α-cristobalite SiO2(101) with 4.9 single silanols per nm², band of the O-H stretch of hydrogen-bonded OH bonded to Si (one mode per cell) at the reacting site after the step O-MoCl4* + H2O → O-MoCl3(OH)* + HCl (earlier: MoCl5 binds at O-H and loses Cl as HCl), 1.6 nm² cell by PBEsol (remark: such values missed their lab check in r2SCAN+rVV10; the product may have lower forms) => band position (harmonic approximation) 3387 1/cm
otherwise H-covered Si(001)-2×1, with its top layer of Ge, band of the rock of BH2 bonded to two Ge (mixed with the twist of BH2 bonded to two Ge; one mode per cell) at the reacting site after the step B2H6(g) → BH3* + BH3(g) (at the two atoms of one dimer (bare Ge and bare Ge)), 2.4 nm² cell by r2SCAN+rVV10 (remark: the product may have lower forms) => band position (harmonic approximation) 616 1/cm, harmonic frequency with H replaced by D 476 1/cm